{"compound": "Pb2ZrTiO6", "space_group": "R3m", "system": "Ag on Ti's site", "method": "r2SCAN with HSE06 band edges", "remark": "less sure for a partly filled d or f shell; a charge may not be stable; the host's gap is unsure", "acceptor level (-/0) above E_v [eV]": 0.75, "acceptor level (-/0) below E_c [eV]": 3.13, "double acceptor level (2-/-) above E_v [eV]": 1.41, "double acceptor level (2-/-) below E_c [eV]": 2.47, "triple acceptor level (3-/2-) above E_v [eV]": 1.62, "triple acceptor level (3-/2-) below E_c [eV]": 2.26}
{"compound": "V_O–2H complex near the HfO₂/GaN(0001) interface", "system": "a-HfO₂/GaN(0001) Ga-face, interface 1, 0.8 Å into the a-HfO₂", "method": "HSE06", "remark": "one site in one model; one charge is only metastable; the passivant doesn't stay bonded at the defect; this method missed its lab check", "energy of the +2/+1 transition level relative to the valence-band edge of GaN [eV]": 4.64}
{"compound": "bare β-Ga2O3(010)", "system": "Cl atom (bonded to O of the surface) of reacted Cl2 (split into Cl (on O) and Cl (on Ga)), coverage 0.73 per nm²", "method": "r2SCAN ΔSCF on r2SCAN+rVV10 geometries", "remark": "not checked against measurements; the surface is metastable, as it has a lower form; other products may be lower", "ΔBE_initial(Cl 2p3/2) vs Cl bonded to Cl in gas-phase Cl₂ [eV]": 1.54}
{"compound": "Ga vacancy-3H complex in the near-interface region of Al₂O₃ on GaN(0001)", "system": "interface 1 (Al₂O₃ on Ga-polar GaN(0001)), 3.4 Å into the GaN", "method": "HISS", "remark": "one site in one model; a metastable level in HSE06; includes a wider rearrangement of the stack; the same calculation in HSE06 missed its lab check", "energy of the +1/0 transition level relative to the valence-band edge of GaN [eV]": 0.80}
{"compound": "C", "space_group": "Fd-3m", "system": "Ni on C's site, charge +1, spin 1/2, about C2v symmetry, nucleus: C with 4 C at 1.52 to 1.55 Å, 3.91 Å from the atom with the most spin, mean of 2 alike", "method": "r2SCAN on HSE06 geometries", "remark": "in a test radical the isotropic part was over 25% off the all-electron value", "¹³C Fermi contact term a [MHz]": 26.0, "axial component b of the carbon-13 hyperfine tensor (A∥ = a + 2b) [MHz]": 4.23}
{"compound": "substitutional platinum on an tantalum site in a-Ru₅₀Ta₅₀", "system": "average over sites", "method": "r²SCAN", "remark": "this method missed its lab check; a learned potential made the glass; only 2 sites gave a value; sites were chosen for an easy hop of the host's atom", "E_a(vacancy hop) − E_a(Ta self-hop), from barrier difference minus vacancy binding [eV]": 0.37}
{"compound": "HfZrO4", "space_group": "Pc", "system": "La on Hf's site next to W on Hf's site, polar orthorhombic phase, Hf and Zr in alternate (001) planes, charge -2, spin 3/2, about C1 symmetry, nucleus: Zr with 7 O at 2.05 to 2.31 Å, 3.46 Å from the atom with the most spin", "method": "HSE06", "remark": "not checked against measurements", "e²qQ/h (⁹¹Zr) [MHz]": -21.5, "EFG asymmetry parameter η": 0.68}
{"compound": "freestanding (101)-oriented tetragonal Hf₀.₅Zr₀.₅O₂ (P42/nmc) thin film with a thickness of 6 cation layers", "system": "indexed on a 3.6 × 3.6 × 5.2 Å cell, Hf and Zr in alternate planes, bare, doped with 1 Ta for Hf and 1 N for O per 45 Å² cell, dopants in the middle layers", "method": "r2SCAN on r2SCAN+rVV10 geometries", "remark": "not checked against measurements; the doped film is only metastable", "doping energy with monoclinic TaON as Ta reservoir and monoclinic HfO₂ as product phase [eV per Ta]": 0.545, "magnitude of the change in the vacuum-level step ΔE_vac due to doping [eV]": 0.01}